According to r²SCAN, zinc-blende MgSe in No. 216 (shear strain of +2.25% between the [001] and [110] directions) has an average electron effective mass of 0.21 m_0.
At the rVV10 level, C8H6CrS4 in P-1 (remark: doubtful) shows an average electron effective mass of 2.51 m_0.
At the rVV10 level, C10H4Cl2N2S in P-1 (remark: doubtful) shows an average electron effective mass of 2.38 m_0.
At the HSE06+D3(BJ) level, C₁₀H₈As₃O₆V in No. 5 shows an average electron effective mass of 0.96 m_0.
According to r²SCAN, LiH₃NBr in No. 4 has an average electron effective mass of 0.43 m_0.
According to GGA-PBEsol, LaTaN₂O in No. 154 has an average electron effective mass of 0.34 m_0.
According to HSE06+D3, C₁₈H₁₀Cl₂N₂ in No. 14 (remark: doubtful) has an average electron effective mass of 3.25 m_0.
According to GGA-PBEsol, CsRbLi₂GeO₄ in No. 2 (fixed CsRbLi₂SiO₄ cell) has an average electron effective mass of 0.41 m_0.
At the HSE level, RhSbSe₄ in No. 12 (remark: doubtful: the gap is so narrow that the bands may be inverted) shows an average electron effective mass of 1.09 m_0.
According to GGA-PBEsol, MgZn6Te7 in R3m (+2.25% biaxial strain in the (11-20) plane) has an average electron effective mass of 0.08 m_0.
At the rVV10 level, C₂H₄N₄ in No. 14 (0.5 GPa) shows an average electron effective mass of 0.96 m_0.
According to r2SCAN+D3(BJ), CH₄N₂Se in No. 18 (1 GPa) has an average electron effective mass of 1.17 m_0.